Computed values

Q: What does DFT-PBEsol give for a (001)-oriented surface of tetragonal Ti4In2C (#141) (19.1 Å film)?
A: The surface energy per unit area is 1.3 J m⁻².

Q: What does TM give for C substituting for N (site 5 of 8) in HfW3Mo4N8 (Pm) (6.25% C) (remark: doubtful: the cells may differ in a second way, such as a distortion that only some of them made, so their differences needn't come from the stated change)?
A: The near-Fermi-level density of states (DOS, window half-width ≈ 0.4 eV) is 0.370 states/eV per atom.

Q: What does DFT-HSE06 give for tetragonal LaIr2GeSi (#107) (remark: doubtful: it includes the strain energy of another functional's geometry)?
A: The ΔH_f is -1.1 eV atom⁻¹.

Task: estimate the DFT-r2SCAN result for a (0001)-oriented surface of rhombohedral cobalt titanate (#148) (18.4 Å film).
Answer: net spin moment 0.6 μ_B/atom